Simulation summary

compound; space group; theory; remark; ΔE_mix vs. Fd-3m Ni3O4 and Fd-3m Cu3O4 [meV atom⁻¹]
Cu2NiO4; Imma; PBE+U; doubtful: it includes the strain energy of another functional's geometry; -120.7